First-principles data

BaCaCu2Ga2 (space group P-3m1) by r2SCAN → near-Fermi-level density of states (DOS, window half-width ≈ 0.2 eV) 0.757 states/eV per atom, direction-averaged Drude plasma frequency 4.217 eV, in-plane Drude plasma frequency 5.045 eV, Drude plasma energy ħω_p along the c axis 1.564 eV, product of resistivity and electron mean free path, averaged over directions 14.11 10⁻¹⁶ Ω m², resistivity–mean free path product in the basal plane 9.967 10⁻¹⁶ Ω m²
Ti2ZnN (space group P63/mmc), +2.4% uniaxial strain along [1-100], other dimensions held by PBEsol → near-Fermi-level density of states (DOS, window half-width ≈ 0.2 eV) 0.503 states/eV per atom, E(ε) − E(0) 6.794 meV atom⁻¹, uniaxial stress σ (positive in tension) 7.090 GPa
Ga$_4$NAs$_2$P (space group R3m) by LDA → near-Fermi-level density of states (DOS, window half-width ≈ 0.2 eV) 0.076 states/eV per atom
BaTeSe$_2$ (space group P4mm), under biaxial strain of -2% in the (001) plane by WC (remark: doubtful: the k-points may have missed a band edge, or a crossing of bands) → near-Fermi-level density of states (DOS, window half-width ≈ 0.2 eV) 0.010 states/eV per atom
Sc4Zn3Ga (space group R-3m) by optPBE-vdW → near-Fermi-level density of states (DOS, window half-width ≈ 0.2 eV) 0.872 states/eV per atom
Lu$_2$C (lutetium carbide) (space group P-3m1) by PBEsol → near-Fermi-level density of states (DOS, window half-width ≈ 0.2 eV) 0.769 states/eV per atom, mean carrier speed at the Fermi energy 2.329 10⁵ m/s, direction-averaged Drude plasma frequency 2.680 eV, in-plane Drude plasma frequency 2.942 eV, Drude plasma energy ħω_p along the c axis 2.057 eV, product of resistivity and electron mean free path, averaged over directions 18.89 10⁻¹⁶ Ω m²
intermetallic Re$_2$FeSn$_3$ (space group Cmmm), at the lattice parameters of Mn$_2$FeSn$_3$ by HSE12s → near-Fermi-level density of states (DOS, window half-width ≈ 0.2 eV) 0.414 states/eV per atom, degree of spin polarisation around E$_F$ 8.61 %, highest spin magnetic moment among all atomic sites 3.476 μ_B
intermetallic FePt$_2$Hg (space group P4/mmm) by r2SCAN → near-Fermi-level density of states (DOS, window half-width ≈ 0.2 eV) 0.467 states/eV per atom, mean carrier speed at the Fermi energy 5.317 10⁵ m/s, degree of spin polarisation around E$_F$ -56.69 %, highest spin magnetic moment among all atomic sites 3.462 μ_B
ordered Ge$_{0.5}$Si$_{3.5}$C (space group R3m) by r²SCAN+SOC → near-Fermi-level density of states (DOS, window half-width ≈ 0.2 eV) 0.070 states/eV per atom
intermetallic Ta$_3$Tl (space group P4/mmm), at 1.5 GPa by PBEsol → near-Fermi-level density of states (DOS, window half-width ≈ 0.2 eV) 0.517 states/eV per atom, mean carrier speed at the Fermi energy 3.770 10⁵ m/s
intermetallic TaVTi$_4$Ga$_2$ (space group I4/mmm) by HSE06 → near-Fermi-level density of states (DOS, window half-width ≈ 0.2 eV) 0.528 states/eV per atom, degree of spin polarisation around E$_F$ -40.70 %, highest spin magnetic moment among all atomic sites 2.554 μ_B
Ta4Co3 (space group P6/mmm) by optB86b-vdW → near-Fermi-level density of states (DOS, window half-width ≈ 0.2 eV) 0.948 states/eV per atom
Ta3W2Mo (space group Cmm2) by r2SCAN → near-Fermi-level density of states (DOS, window half-width ≈ 0.2 eV) 0.705 states/eV per atom, direction-averaged Drude plasma frequency 6.980 eV, product of resistivity and electron mean free path, averaged over directions 7.324 10⁻¹⁶ Ω m²
intermetallic Ti$_3$Mo$_2$ (space group R-3m) by PBEsol → near-Fermi-level density of states (DOS, window half-width ≈ 0.2 eV) 1.274 states/eV per atom, shear modulus (VRH average) 56.47 GPa, Young's modulus E in the Hill approximation 151.9 GPa, c$_{11}$ 240.2 GPa, c$_{12}$ 141.8 GPa, c$_{13}$ 110.1 GPa
ScCuAg (space group I4mm) by rev-vdW-DF2 → near-Fermi-level density of states (DOS, window half-width ≈ 0.2 eV) 0.396 states/eV per atom, mean carrier speed at the Fermi energy 5.043 10⁵ m/s
Ba2CuAuO4 (space group P4/mmm) by HISS → near-Fermi-level density of states (DOS, window half-width ≈ 0.2 eV) 0.319 states/eV per atom, highest spin magnetic moment among all atomic sites 0.643 μ_B
intermetallic AgIr$_2$CuAl$_4$ (space group P4mm) by r²SCAN+D3(BJ) → near-Fermi-level density of states (DOS, window half-width ≈ 0.2 eV) 0.243 states/eV per atom
Ag$_2$LaGeSi (space group I4mm) by rev-vdW-DF2 → near-Fermi-level density of states (DOS, window half-width ≈ 0.2 eV) 0.260 states/eV per atom
TaHfMo$_2$P$_4$ (tantalum hafnium molybdenum phosphide) (space group Amm2) by r²SCAN+SOC → near-Fermi-level density of states (DOS, window half-width ≈ 0.2 eV) 0.295 states/eV per atom
AlIn$_2$NSb$_2$ (space group P3m1), at 6 GPa by HSE06 → near-Fermi-level density of states (DOS, window half-width ≈ 0.2 eV) 0.099 states/eV per atom
intermetallic MnCo$_2$Zn$_4$ (space group R-3m) by LDA → near-Fermi-level density of states (DOS, window half-width ≈ 0.2 eV) 0.487 states/eV per atom, degree of spin polarisation around E$_F$ 16.21 %, highest spin magnetic moment among all atomic sites 2.934 μ_B
intermetallic ZnAu$_2$Sn (space group Fm-3m) by HSE06 → near-Fermi-level density of states (DOS, window half-width ≈ 0.2 eV) 0.386 states/eV per atom, mean carrier speed at the Fermi energy 12.49 10⁵ m/s
ordered HfS$_{1.5}$Te$_{0.5}$ (space group P3m1) by HSE06 → near-Fermi-level density of states (DOS, window half-width ≈ 0.2 eV) 0.135 states/eV per atom
IrC (iridium carbide) (space group P6$_3$/mmc) by PBEsol → near-Fermi-level density of states (DOS, window half-width ≈ 0.2 eV) 0.744 states/eV per atom, mean carrier speed at the Fermi energy 3.688 10⁵ m/s